First-principles data

Task: estimate the HSE06 result for the (100) face of MgSc2Sn2 (space group P4/mbm, No. 127) (film 3.7 angstroms in thickness).
Answer: work function Φ 3.9 eV

Task: estimate the r2SCAN+SOC result for a platinum-for-tin substitution in D019 Ti3Sn (doped with 8.33% platinum) (remark: doubtful: the average over energy may be far from the value at the Fermi level itself, and can even change the other way).
Answer: N(E) within ~0.4 eV of E_F 1.098 states/eV per atom

Task: estimate the r2SCAN+rVV10 result for a neutral bromine-site vacancy in Y2O2BrI (space group P4mm, No. 99) (48-atom cell, μ_i = μ_i(pure element)).
Answer: energy of formation 4.6 eV

Q: What does r2SCAN+rVV10 give for the (100) face of Hf2Ni2AlSb (space group I-42d, No. 122) (film 10.5 angstroms in thickness)?
A: The surface energy is 2.3 J/m^2.

Task: estimate the r2SCAN result for the (100) face of TlCuBiCl6 (space group C2, No. 5) (film 10.4 angstroms in thickness).
Answer: valence band maximum below the vacuum level 7.0 eV

Task: estimate the r2SCAN result for Li substituting for Cd (site 2 of 3) in Cd5HgSSe5 (space group R3) (1 in 10).
Answer: lattice parameter along the a axis 7.397 Å, lattice parameter c 21.14 Å, mean dopant-site bond length (CN = 4) 2.532 Å and volumetric strain based on volume per atom -1.842 %

Task: estimate the GAM result for Ag2AuCu5 (space group Cmmm).
Answer: N(E) within ~0.4 eV of E_F 0.282 states/eV per atom and mixing enthalpy with respect to Cmmm Au3Cu5 and Cmmm Ag3Cu5 0.513 meV/atom

Task: estimate the WC result for S substituting for P (site 4 of 4) in Zr7P4 (space group P-1) (1 in 16) (remark: doubtful: it includes the strain energy of another functional's geometry).
Answer: substitution energy -0.2 eV